Simulation summary

We ran DFT (r2SCAN) on EuPt2InSi (P4/nmm) and found that its DOS(EF) is 0.73 per eV per atom.
We ran DFT (r2SCAN) on SrNiPdZn (R3m) and found that its reflectance at a wavelength of 450 nm is 52 %, its reflectance at a wavelength of 550 nm is 52 %, its reflectance at a wavelength of 633 nm is 53 % and its reflectance at a wavelength of 650 nm is 52 %.
When Cs6GaAs3 (P21/m) is calculated with r2SCAN+rVV10, the heat of formation is -0.62 eV atom⁻¹.
When AgMnV2O7 (C2) is calculated with r2SCAN+U, the distance to the convex hull is 10 meV/atom and the calculated density is 4.37 g cm⁻³.
We ran DFT (r2SCAN) on EuCoGe3 (I4mm) and found that its Eu 5d projected DOS at the Fermi level (states/eV per Eu atom) is 0.21, its Eu 4f projected DOS at the Fermi level (states/eV per Eu atom) is 0.90, its Co 3d projected DOS at the Fermi level (states/eV per Co atom) is 0.68, its Ge 4s projected DOS at the Fermi level (states/eV per Ge atom) is 0.044 and its Ge 4p projected DOS at the Fermi level (states/eV per Ge atom) is 0.19.
When Rb5KF6 (C2/m) is calculated with DFT (r2SCAN), the shortest K–F bond length is 2.72 Å and the shortest Rb–F bond length is 2.78 Å.
When CdF2·2H2O (C2/m) is calculated with hybrid DFT (HSE06), the calculated smallest direct band-gap energy Eg,dir is 6.06 eV and the calculated E_gap with SO coupling is 5.90 eV.
When technetium dibromide (C2/m) is calculated with r2SCAN+rVV10, the shortest Tc–Tc bond length is 2.11 Å and the shortest Tc–Br bond length is 2.53 Å.
We ran DFT (r2SCAN) on Sr2Ni2Ir (C2/c) and found that its shortest Ni–Ni bond length is 2.33 Å, its shortest Ni–Ir bond length is 2.39 Å and its shortest Sr–Ni bond length is 3.06 Å.
When Cs4RbCd3F12 (Im-3m) is calculated with DFT (r2SCAN), the cadmium site moment is 0.08 μ_B.
When Ni2Al2Si (P-3m1) is calculated with DFT (r2SCAN), the heat of formation is -0.59 eV atom⁻¹.
When YFeBN (P4/nmm) is calculated with DFT (r2SCAN), the unscreened plasma frequency is 3.04 eV, the root-mean-square Fermi velocity is 3.16 ×10⁵ m/s, the bulk resistivity × electron mean free path is 19.0 ×10⁻¹⁶ Ω m², the lowest free-carrier plasma energy is 1.91 eV, the ωp,max is 3.47 eV and the ρ0λ along the best axis is 15.4 ×10⁻¹⁶ Ω m².